- amorphous InGaZnO4, In atom (bonded to 6 O; to 5 O without the defect; 3.70 Å from the defect) at an O vacancy holding one H (charge -1; as H on metal; the missing O was bonded to 1 In, 2 Ga and 1 Zn; nearest metals Ga at 1.8 Å, Ga at 2.1 Å, In at 2.3 Å, Zn at 2.4 Å and In at 3.7 Å): DFT-r2SCAN (remark: such values missed their lab check, which had only other elements; a learned potential made the glass; metals trap two of the electrons, and in HSE06 such forms are almost never as stable as charge +1) quadrupole coupling constant C_Q of ¹¹⁵In -268 MHz, asymmetry parameter of the nuclear quadrupole interaction 0.49